Computed values

VIn3O7 in R3m, no. 160, +2% (0001) biaxial strain by DD-PBE0 -> calculated bandgap 4.84 eV